Li₂UN₂ (P-3m1, No. 164), P(N) center, 1 of 18 replaced
functional: N12-SX
total magnetic moment per cell: 18 μ_B
maximum atom-resolved spin moment: 1.839 μ_B

chalcopyrite copper indium telluride, Bi(Te) center, 1 of 16 replaced
functional: DFT-PBEsol
remark: doubtful
total magnetic moment per cell: 0.340 μ_B
maximum atom-resolved spin moment: 0.040 μ_B

P₄N₆O (Pnnm, No. 58), Se(N) center (3-fold site), 1 of 24 replaced
functional: DFT-PBEsol
total magnetic moment per cell: 1 μ_B
maximum atom-resolved spin moment: 0.180 μ_B

In4Se3S (P3m1), neutral H interstitial, 32-atom cell
functional: HSEsol
remark: doubtful
total magnetic moment per cell: 0.000 μ_B
maximum atom-resolved spin moment: 0.000 μ_B

Sr₂AgAuO₄ (C2/m, No. 12), neutral Ag(Sr) center, 24-atom simulation cell
functional: DFT-PBEsol
remark: doubtful: the moment doesn't fit the electron count, so bands are partly filled on this k-mesh
total magnetic moment per cell: 0.680 μ_B
maximum atom-resolved spin moment: 0.162 μ_B

Ag2Te3Mo3O16 (C2), neutral Te interstitial, 24-atom cell
functional: DFT-r2SCAN
total magnetic moment per cell: 4 μ_B

Mg2VO3 (Immm), N substituting for O (site 2 of 2), 1 in 18
functional: DFT-PBEsol
remark: doubtful
total magnetic moment per cell: 0.001 μ_B
maximum atom-resolved spin moment: 2.046 μ_B

Sn₅Si₇ (Pmm2, No. 25), neutral V(Si) center (site 3 of 7), 24-atom simulation cell
functional: DFT-PBEsol
remark: doubtful
total magnetic moment per cell: 0.266 μ_B
maximum atom-resolved spin moment: 0.027 μ_B